DFT results

Compound, Symmetry, Case, Theory, Energy of formation [eV/atom], experimental value
SrBe2N2, I4/mcm, NM calculation, r2SCAN meta-GGA, -1.22, -
NaMgP, P4/nmm, -, GGA-PBE, -0.64, -
SnAs2S, Pmn2_1, -, r2SCAN+rVV10, -0.23, -
Ag2AuIn5Bi, P3m1, -, r2SCAN meta-GGA, -0.10, -
LuBiO2Cl2, P4mm, -, r2SCAN meta-GGA, -2.35, -
YMnC, P4_2/nnm, -, r2SCAN meta-GGA, -0.34, -
Ni8Zn2Al3Si3, R3, -, GGA-PBE, -0.53, -
SrYbF4, I4_1/amd, -, r2SCAN meta-GGA, -4.13, -
CsCr5Te2Se6, C2/m, -, r2SCAN meta-GGA, -0.87, -
GeP3, R-3m, -, GGA-PBE, -0.01, -
LiCo2FeS4, I-4, -, r2SCAN meta-GGA, -0.72, -
NaAlSiO4, Pnma, -, r2SCAN meta-GGA, -2.81, "NaAlSiO4 (nepheline, P63): formation enthalpy = -504 kcal/mol (298 K)"
Ti2VC3, I4/mmm, -, r2SCAN meta-GGA, -0.82, -
CsAuCl4, I4/mcm, -, GGA-PBE, -0.99, -
TlLuMg2O5, P6_3/mmc, -, r2SCAN meta-GGA, -2.42, -
SrIr3Ga2, P6/mmm, -, r2SCAN meta-GGA, -0.55, -